Calculated properties

ordered Ga0.75Al0.25P in P-43m, point defect Mg_Ga, an ordered alloy by DD-RSH-CAM + a hydrogenic model with r²SCAN's band mass (remark: this method missed its lab check) => (0/-) CTL above the VBM 0.08 eV, (0/-) CTL below the CBM 2.30 eV
amorphous indium gallium zinc oxide with an atomic ratio of In:Ga:Zn = 2:1:3, O atom (bonded to 2 In and 1 Zn; 3.11 Å from the defect) at an O vacancy (charge 0; the missing O was bonded to 3 In; nearest metals In at 1.9 Å, In at 2.0 Å, In at 2.6 Å, Ga at 2.7 Å and Ga at 3.2 Å) by HSE06 on r²SCAN geometries (remark: such values missed their lab check; a learned potential made the glass) => C_Q(¹⁷O) 5.32 MHz
uncovered InAs(110), band of the antisymmetric deformation of CH3 bonded to N (3 modes per cell) at the reacting site after the step SiMe3(NMe2) → SiMe3* + NMe2*, 1.6 nm² cell by rev-vdW-DF2 (remark: the product may have lower forms) => intensity-weighted mean harmonic frequency 1438 cm⁻¹
a single Hf adatom on bare MgO(100) by rev-vdW-DF2 (remark: the same calculation in r2SCAN+rVV10 missed its lab check on barriers; the program warned about an electronic state; assumes that the spin changes freely along the path) => adatom migration barrier for hopping in the most favorable direction 0.794 eV